Computed values

Within HSE03, thallium arsenic selenide (R3m, #160) (at 0.5 GPa) is found to have a wavenumber of the lowest-lying optical phonon at the Brillouin zone centre (negative if imaginary) of 17.53 1/cm.
chalcopyrite cadmium tin diarsenide (-1.5% isotropic strain within the (100) plane) was studied in LDA, where its wavenumber of the lowest-lying optical phonon at the Brillouin zone centre (negative if imaginary) equals 38.86 1/cm.
Within PBEsol, VMoF6 (R-3) (+0.75% uniaxial strain along [11-20]) is found to have a wavenumber of the lowest-lying optical phonon at the Brillouin zone centre (negative if imaginary) of 103.9 1/cm.
LaH2I (P-3m1, #164) (shear strain of +3.6% between the [11-20] and [0001] directions) was studied in PET-MAD-S 1.6+D3(BJ) (machine-learned potential), where its wavenumber of the lowest-lying optical phonon at the Brillouin zone centre (negative if imaginary) equals 32.71 1/cm.
titanium orthosilicate (I-4, #82) was studied in rigid-ion Morse (force field), where its wavenumber of the lowest-lying optical phonon at the Brillouin zone centre (negative if imaginary) equals 80.72 1/cm.
Within r²SCAN, trigonal dilithium hexafluorozirconate is found to have a wavenumber of the lowest-lying optical phonon at the Brillouin zone centre (negative if imaginary) of 165.3 1/cm, an orientationally averaged electronic relative permittivity ε_r,∞ of 2.267, a directionally averaged long-wavelength refractive index of 1.506 and a linear birefringence (e-ray index minus o-ray index) of 0.009.
Within LDA, CaSnTe2 (P4/mmm, #123) is found to have a wavenumber of the lowest-lying optical phonon at the Brillouin zone centre (negative if imaginary) of 29.69 1/cm.
Within r2SCAN+D3(BJ), TaNbO2Br4I2 (Cm, #8) (-0.8% strain applied along the [001] axis) is found to have a wavenumber of the lowest-lying optical phonon at the Brillouin zone centre (negative if imaginary) of -123.3 1/cm.